Crystal  Symmetry  Theory  ΔE_f [eV atom⁻¹]
Y2Mg2Ru  I4/mmm  DFT-r2SCAN  -0.25
Pd4SnSb12  Im-3  r2SCAN+rVV10  -0.18
GeSSe2Y4  P2/m  DFT-r2SCAN  -1.93
K3O6Sr2Tc  C2/m  DFT-r2SCAN  -2.12